{"compound": "an O vacancy in amorphous InGaZnO4 of low density (5.53 g/cm³)", "system": "168-atom sample no. 6", "method": "HISS + transition-state theory with r²SCAN prefactors", "remark": "a learned potential made the glass; not checked against measurements", "activation energy of the defect diffusion coefficient, charge +2, 100–400 °C [eV]": 1.61, "log10 of the diffusion prefactor in cm²/s (charge +2, 100 to 400 °C)": -1.8}